{"compound": "TiIr4Al3", "space_group": "#139", "system": "193Ir Mössbauer parameters", "method": "r2SCAN meta-GGA", "Mössbauer quadrupole splitting of iridium [mm/s]": 1.80, "principal EFG component Vzz at the Ir site [×10²¹ V/m²]": 11.6, "asymmetry parameter of the electric field gradient at Ir": 0.19}
{"compound": "CaAu2F12", "space_group": "#5", "system": "197Au Mössbauer parameters", "method": "r²SCAN+rVV10", "Mössbauer quadrupole splitting of gold [mm/s]": -0.38, "principal EFG component Vzz at the Au site [×10²¹ V/m²]": -3.55, "asymmetry parameter of the electric field gradient at Au": 0.09}
{"compound": "La2Cu3AuSn4", "space_group": "#115", "system": "197Au Mössbauer parameters", "method": "r2SCAN meta-GGA", "Mössbauer quadrupole splitting of gold [mm/s]": -0.78, "principal EFG component Vzz at the Au site [×10²¹ V/m²]": -7.38, "asymmetry parameter of the electric field gradient at Au": 0.00}
{"compound": "AuIrS2", "space_group": "#166", "system": "197Au Mössbauer parameters", "method": "r2SCAN meta-GGA", "Mössbauer quadrupole splitting of gold [mm/s]": -5.23, "principal EFG component Vzz at the Au site [×10²¹ V/m²]": -49.3, "asymmetry parameter of the electric field gradient at Au": 0.00}
{"compound": "PdAu6Zn8", "space_group": "#148", "system": "197Au Mössbauer parameters", "method": "r2SCAN meta-GGA", "Mössbauer quadrupole splitting of gold [mm/s]": 1.27, "principal EFG component Vzz at the Au site [×10²¹ V/m²]": 10.7, "asymmetry parameter of the electric field gradient at Au": 0.86}
{"compound": "Ba2Ag3AuBi4", "space_group": "P-4m2", "system": "197Au Mössbauer spectrum", "method": "r²SCAN+rVV10", "Mössbauer quadrupole splitting of gold [mm/s]": -0.25, "principal EFG component Vzz at the Au site [×10²¹ V/m²]": -2.37, "asymmetry parameter of the electric field gradient at Au": 0.00}
{"compound": "La2Cu2Au", "space_group": "C2/m", "system": "197Au Mössbauer spectrum", "method": "r2SCAN meta-GGA", "Mössbauer quadrupole splitting of gold [mm/s]": 3.28, "principal EFG component Vzz at the Au site [×10²¹ V/m²]": 30.7, "asymmetry parameter of the electric field gradient at Au": 0.20}
{"compound": "Sc4AuCBi", "space_group": "#63", "system": "197Au Mössbauer parameters", "method": "r2SCAN meta-GGA", "Mössbauer quadrupole splitting of gold [mm/s]": 3.96, "principal EFG component Vzz at the Au site [×10²¹ V/m²]": 36.4, "asymmetry parameter of the electric field gradient at Au": 0.39}